First-principles data

Formula; Symmetry; Functional; Density [g cm⁻³]; Formation energy with respect to competing phases [meV atom⁻¹]; Cohesive energy per atom [eV atom⁻¹]; Total density of states (TDOS) at E_F [per eV per atom]
ordered ScTe0.8Se0.2; I4/mmm; r2SCAN+rVV10; 5.56; 75; 4.78; 0.65
TaHfSi; P4/mbm; r²SCAN; 12.53; 45; 7.03; 0.48